{"formula": "CrAlCl₆", "sg": "R-3", "xc": "DFT-HSE06", "computed E_gap [eV]": 3.18}
{"formula": "zinc oxide", "sg": "I4cm", "xc": "DD-r2SCANH", "computed E_gap [eV]": 3.23, "experimental value": "ZnO (wurtzite, P63mc): band gap = 3.37 eV (bulk)"}
{"formula": "PdSbSe", "sg": "Pmn2₁", "xc": "DFT-HSE06", "computed E_gap [eV]": 0.00, "experimental value": "PdSbSe (phase not stated): band gap = 0 eV (a metal, no gap)"}
{"formula": "SrCu₂Te₂", "sg": "I4/mmm", "case": "+1.2% [100] uniaxial strain", "xc": "LDA (VWN)", "computed E_gap [eV]": 0.31}
{"formula": "Zn₃Te₂Cl₂", "sg": "I2₁3", "xc": "DFT-HSE06", "computed E_gap [eV]": 2.52}
{"formula": "ordered Sc₀.₅Ga₀.₅N", "sg": "R-3m", "xc": "DFT (LDA)", "computed E_gap [eV]": 1.29}
{"formula": "RbCd₂BO₃Cl₂", "sg": "R32", "xc": "GW (G0W0@r2SCAN)", "computed E_gap [eV]": 4.86}
{"formula": "Cd₄SnSiO₈", "sg": "I-4", "case": "constrained to the Zn₄SnSiO₈ lattice", "xc": "ωB97X", "computed E_gap [eV]": 7.28}